Within rev-vdW-DF2, an ordered monolayer of the amine C18H39N (R-NH2 → RNH2*, R = octadecyl) on pristine (100) facet of Cu (4.51 molecules per nm², 2 per cell) (remark: this kind of calculation missed its lab check; such tilts were far too large) is found to have a mean tilt of the tails from the surface normal of 38 degrees.